orthorhombic SrCaCuGa (space group Amm2) by DFT-LDA → formation energy -0.23 eV/atom
orthorhombic Mg$_{3}$Ni$_{4}$Pd$_{2}$Sb$_{3}$ (space group Imm2) by r2SCAN meta-GGA → formation energy -0.31 eV/atom